lone Cr atom on a substrate-free pristine 1T-ZrS2 single layer by r²SCAN+rVV10 (remark: this method missed its lab check) => Eb at the lowest-energy site, relative to the free atom (positive = bound) 2.77 eV, most favorable site energy measured from bulk chromium 0.98 eV
Al2O3/GaN(0001) stack, Ga atom (bonded to 1 H at 1.76 Å and 4 N at 1.99 to 2.03 Å; bonded to the added H; 1.6 Å into the GaN from the interface at the N face (000-1) of GaN) at interstitial H (charge -1; 2.2 Å into the GaN from the interface at the N face (000-1) of GaN) in a stack by r²SCAN ΔSCF on HSE06 geometries (remark: atoms' shifts narrowly missed their lab check; one small model of the interface; the glass has partly ordered) => EB(Ga 2p, with defect) − EB(Ga 2p, same atom without defect) -0.77 eV
C2WY (Pnma), structure optimized with r2SCAN, axes chosen so that c > a > b by r²SCAN + Boltzmann transport with a constant relaxation time (remark: this method missed its lab check on Hall coefficients for a constant mean free path; the mean Hall coefficient's sign depends on the scattering that is assumed; so anisotropic that a polycrystal's value can lie far from the mean) => weak-field ordinary Hall coefficient at 295 K with the magnetic field along the a axis 2.38 ×10⁻¹⁰ m³/C, 295 K ordinary Hall coeff. (low field, B along b, − for electrons, + for holes) -8.60 ×10⁻¹⁰ m³/C, low-field ordinary Hall coefficient RH at 295 K for B ∥ c 7.10 ×10⁻¹⁰ m³/C, ordinary Hall effect (OHE) coefficient averaged over orientations at 295 K (weak field, negative for electrons) 0.295 ×10⁻¹⁰ m³/C
monoclinic Ga2O3, As replacing Ga (As_Ga), octahedral Ga site, +2 charge state, phonon-carrier scattering neglected, defect concentration 1×10²⁰ cm⁻³, lattice parameters b < c < a by r²SCAN + T-matrix and Boltzmann transport (remark: this method missed its lab check on dopants that give free carriers; the defect's scattering is probably a little low) => lattice contribution to the thermal conductivity parallel to a at room temperature 13.4 W/mK, b-axis lattice thermal conductivity κ_lat at room temperature 21.1 W/mK, lattice thermal conductivity perpendicular to the ab plane at room temperature 17.3 W/mK
monoclinic (P21/c) ZrO2 with Al on 6.25% of the cation sites, Ga on 6.25% of the cation sites and compensating vacancies on 3.12% of the O sites, stress-free, one quasi-random Zr28Al2Ga2O62 cell by HSE06 (remark: not checked against measurements) => ⟨ε∞⟩ 4.35
a free-standing (101) film of 10 cation layers cut from polar orthorhombic (Pca21) Hf0.5Zr0.5O2, polar axis c, Hf and Zr in alternate planes, bare by r²SCAN+rVV10 (remark: this method missed its lab check) => relative change in interlayer spacing from the bulk value for cation layers 7 and 8 (layer 1 at the positive face of the polarisation) 3.0 %, relative change in interlayer spacing from the bulk value for cation layers 8 and 9 (layer 1 at the positive face of the polarisation) 6.4 %, relative change in interlayer spacing from the bulk value for cation layers 9 and 10 (layer 1 at the positive face of the polarisation) -11.7 %
the gas-phase dissociative electron attachment e⁻ + WOCl4(PMe3) → WCl4(PMe3)⁻ + O by r²SCAN-D4//ωB97X-D3(BJ) (remark: not checked against measurements) => thermochemical threshold at 0 K 3.89 eV
one H2O molecule on free-standing monolayer 1H-WSe2 with two Se vacancies, one in each face and as close as they can be, at the vdW adsorption minimum by r²SCAN+rVV10 (remark: the molecule can also react with the sheet) => maximum atomic displacement in the sheet 0.01 Å, total magnetization 0.00 Bohr magnetons
clean Si(100)-p(2×2) with buckled dimers, F atom (bonded to Si of the surface; one of 2 alike) of reacted octafluorocyclobutane (split into C4F6 (with no bond to the surface) and 2 × F (on Si)), coverage = 0.85/nm2 by HSE06 ΔSCF on r²SCAN+rVV10 geometries (remark: not checked against measurements; other products may be lower) => F 1s core-level shift (CLS) from the line of F bound to C in gas-phase C4F8 -4.44 eV
face-centred cubic Ir(111) / Si / face-centred cubic Ir(111) stack with Si at 3.5 × 10¹⁴ cm⁻², bottom-to-top order, close-packed directions parallel, both leads aligned by r²SCAN + Landauer transport (remark: this method missed its lab check on sharp joins of pure metals; an idealized interface) => Sharvin-corrected specific resistance 0.313 fΩ m², average reflection probability R 37.1 %, area-normalised Landauer conductance, G/A 1.185 ×10¹⁵ S/m²
BN (F-43m), W on B's site, neutral, 1 unpaired electron by HSE06 (partly with r²SCAN force constants) + T-matrix and Boltzmann transport (remark: the same calculation in r2SCAN missed its lab check; leaves out scattering by the defect's spin or reorientation; from a small supercell, whose images affect the defect strongly; the force constants are rough) => critical defect density nc for a 10% loss of lattice thermal conductivity (LTC) at room temperature 1.8e+18 cm⁻³, critical defect density nc for a 50% loss of lattice thermal conductivity (LTC) at room temperature 3.6e+19 cm⁻³
gas-phase dissociative electron attachment e⁻ + PGMEA → CH3CHOC(O)CH3 + CH2OMe⁻ (rearranged), parent molecule: 1-methoxy-2-propyl acetate by ωB97M-V//ωB97X-D3(BJ) (remark: not checked against measurements) => thermochemical threshold at 0 K 1.80 eV